Calculated properties

gas-phase DEA pathway from NiPr to the fragment anion CH<sub>3</sub>⁻ and its neutral counterpart CH<sub>3</sub>CHN, parent molecule: isopropylnitrene by PBE0-D3(BJ)//ωB97X-D3(BJ) (remark: not checked against measurements) => thermochemical threshold energy at 0 K 1.01 eV
the gas-phase dissociative ionization e⁻ + SeI3 → SeI2 + I⁺ + 2 e⁻ by ωB97M-V//ωB97X-D3(BJ) (remark: not checked against measurements) => thermochemical threshold energy at 0 K 10.48 eV
gas-phase dissociative ionization e⁻ + SiMe3(CF3) → SiMe3⁺ + CF3 + 2 e⁻ by PBE0-D3(BJ)//ωB97X-D3(BJ) (remark: not checked against measurements) => thermochemical threshold energy at 0 K 10.00 eV
gas-phase dissociative ionization e⁻ + Hguan → CH3CHNHC(N(CH3)2)NCH(CH3)2⁺ + CH3 + 2 e⁻, parent molecule: N,N'-diisopropyl-N'',N''-dimethylguanidine by r2SCAN-D4//ωB97X-D3(BJ) => thermochemical threshold energy at 0 K 8.71 eV
gas-phase dissociative electron attachment e⁻ + ZnEt(nBu) → Zn(nBu)⁻ + C2H5 by B2GP-PLYP-D3(BJ)//ωB97X-D3(BJ) (remark: not checked against measurements) => thermochemical threshold energy at 0 K 2.04 eV
gas-phase dissociative electron attachment e⁻ + AlMe2(AsH3) → AlMe(AsH3) + CH3⁻ by CCSD(T)//ωB97X-D3(BJ) (remark: not checked against measurements) => thermochemical threshold energy at 0 K 1.99 eV
dissociative electron capture by gaseous Co(O)H to give CoH⁻ and atomic oxygen by r2SCAN-D4//ωB97X-D3(BJ) (remark: not checked against measurements; a ground state's spin is unsure) => thermochemical threshold energy at 0 K 3.67 eV
gas-phase dissociative electron attachment e⁻ + CoMe2 → CoMe + CH3⁻ by CCSD(T)//ωB97X-D3(BJ) (remark: not checked against measurements; spin-contaminated) => thermochemical threshold energy at 0 K 2.19 eV
gas-phase dissociative electron attachment e⁻ + SiH(NHtBu)2 → SiH(NHtBu)⁻ + NHtBu by r2SCAN-D4//ωB97X-D3(BJ) (remark: not checked against measurements) => thermochemical threshold energy at 0 K 2.33 eV
loss of Br⁻ from LuBr<sub>2</sub> on gas-phase electron attachment to leave neutral LuBr by r2SCAN-D4//ωB97X-D3(BJ) (remark: not checked against measurements) => thermochemical threshold energy at 0 K 0.93 eV
the gas-phase dissociative electron attachment e⁻ + InMe2(nPr) → InMe2⁻ + nPr by PBE0-D3(BJ)//ωB97X-D3(BJ) (remark: not checked against measurements) => thermochemical threshold energy at 0 K 1.24 eV
gas-phase dissociative ionization e⁻ + MoCpCl2 → MoCl2 + Cp⁺ + 2 e⁻ by ωB97M-V//ωB97X-D3(BJ) (remark: not checked against measurements) => thermochemical threshold energy at 0 K 12.11 eV
the gas-phase dissociative ionization e⁻ + AlH2(SiH3) → AlH2⁺ + SiH3 + 2 e⁻ by PBE0-D3(BJ)//ωB97X-D3(BJ) (remark: not checked against measurements) => thermochemical threshold energy at 0 K 10.08 eV
the gas-phase dissociative ionization e⁻ + SOBr2 → SOBr⁺ + Br + 2 e⁻ by PBE0-D3(BJ)//ωB97X-D3(BJ) (remark: not checked against measurements) => thermochemical threshold energy at 0 K 11.14 eV
gas-phase dissociative ionization e⁻ + MnCp → Mn + Cp⁺ + 2 e⁻ by PBE0-D3(BJ)//ωB97X-D3(BJ) (remark: not checked against measurements) => thermochemical threshold energy at 0 K 10.84 eV
gas-phase dissociative ionization e⁻ + iBu → iPr⁺ + CH2 + 2 e⁻, parent molecule: isobutyl radical by ωB97M-V//ωB97X-D3(BJ) (remark: not checked against measurements) => thermochemical threshold energy at 0 K 11.33 eV